DFT results

MnFe14Ga (Cmmm), neutral Fe vacancy (site 3 of 6), 32-atom cell, from the pure elements
functional: MACE-MPA-0 (machine-learned potential)
formation energy: 1.44 eV

aluminum vanadate (Pnc2), neutral vanadium-site vacancy, supercell size: 24 atoms, reference: pure elements
functional: HSE06 hybrid DFT
formation energy: 15.02 eV

Pt2Se3Te (P1), neutral Pt-on-Te antisite (site 2 of 2), 36-atom cell, from the pure elements
functional: MACE-MPA-0 (machine-learned potential)
remark: doubtful: it includes the strain energy of another functional's geometry
formation energy: 1.08 eV

ThOsSi3 (I4mm), neutral Si vacancy (5-fold site), 25-atom cell, from the pure elements
functional: r2SCAN meta-GGA
formation energy: 1.88 eV

V3Te2 (I4/mmm), neutral V vacancy (9-fold site), 25-atom cell, Te-rich
functional: rVV10
formation energy: 1.31 eV

Ti5GaSb2 (I4/mcm), neutral gallium antisite on the titanium site (6-fold site), supercell size: 32 atoms, reference: pure elements
functional: PET-OMat-S (machine-learned potential)
formation energy: 1.33 eV

Sr5MgZn2 (Fmmm), neutral Mg-on-Zn antisite, 32-atom cell, from the pure elements
functional: r2SCAN meta-GGA
formation energy: 0.45 eV

Ni3Cu4 (I4/mmm), neutral H interstitial, 35-atom cell, Cu-rich
functional: r2SCAN+rVV10
remark: doubtful: it includes the strain energy of another functional's geometry
formation energy: 0.05 eV

Nb11W5 (Pm-3m), neutral interstitial carbon, supercell of 32 atoms, under tungsten-rich conditions
functional: optB88-vdW
remark: doubtful: it includes the strain energy of another functional's geometry
formation energy: -0.40 eV

MgCoNi2C (P4/mmm), neutral carbon-site vacancy, supercell size: 30 atoms, reference: pure elements
functional: HSE06 hybrid DFT
remark: doubtful: it includes the strain energy of another functional's geometry
formation energy: 0.57 eV

TaTi3C4 (Cmmm), neutral C vacancy (next to 1 Ta and 5 Ti), 48-atom cell, from the pure elements
functional: r2SCAN+SOC
remark: doubtful: it includes the strain energy of another functional's geometry
formation energy: 0.97 eV

ScPd2Ni (P4/mmm), neutral nickel antisite on the scandium site, supercell size: 32 atoms, reference: pure elements
functional: SevenNet-l3i5 (machine-learned potential)
formation energy: 3.15 eV